Computed values

Formula	Space group	System	Functional	Volume per atom [Å3/atom]
Ba2LaTaO6	R-3	+1.5% biaxial strain in the (0001) plane	r2SCAN	16.5
W2AlN3	Immm, no. 71	pressure: 12 GPa	PBEsol	9.1